First-principles data

At the DFT-r2SCAN level, Mg2ZrRh3 in P-3m1, no. 164 shows an elastic tensor component C11 of 246 GPa, an elastic tensor component C12 of 106 GPa, an elastic tensor component C13 of 98.3 GPa, an elastic tensor component C33 of 249 GPa, an elastic tensor component C44 of 67.5 GPa and an elastic tensor component C14 of 2.1 GPa.